Computed values

HSEsol predicts that the (11-20) InCdTiCl6 surface (P312, #149) (9.9 Å thick) has a CBM depth below vacuum of 3.93 eV.
LDA gives a 2D sheet of CdCl2-type cadmium bromide (5 monolayers) a CBM depth below vacuum of 4.76 eV.
HSE06@PBE gives the (11-20) InGaP2 surface (P3m1, #156) (4.0 Å thick) a CBM depth below vacuum of 3.50 eV.
mTASK gives the (010) Cd3Se2Te surface (Fdd2, #43) (19.8 Å thick) a CBM depth below vacuum of 3.46 eV.
r²SCAN gives the (100) BaAg2SnS2Se2 surface (C2, #5) (8.2 Å thick) a CBM depth below vacuum of 3.79 eV.
r²SCAN gives the (110) Cs2NaCrF6 surface (Fm-3m, #225) (6.1 Å thick) a CBM depth below vacuum of 1.71 eV.
LDA predicts that the (11-20) dipotassium ditelluride surface (P6_3/mmc, #194) (8.3 Å thick) has a CBM depth below vacuum of 3.32 eV.
HSE predicts that the (010) BeZn3SeTe3 surface (Cm, #8) (6.2 Å thick) has a CBM depth below vacuum of 3.27 eV.
r2SCAN+rVV10 gives the (11-20) surface of CaCuAs (P-6m2) (8.1 Å film) a CBM depth below vacuum of 3.55 eV.
r²SCAN predicts that the (010) surface of Cd3Zn2SeTe4 (Imm2) (6.6 Å film) has a CBM depth below vacuum of 3.79 eV.
GGA-PBEsol gives the (11-20) Cd4ZnS4Se surface (R3m, #160) (8.2 Å thick) a CBM depth below vacuum of 4.26 eV.
HSE gives the (11-20) MgPb3SnS5 surface (R3m, #160) (6.1 Å thick) a CBM depth below vacuum of 3.69 eV.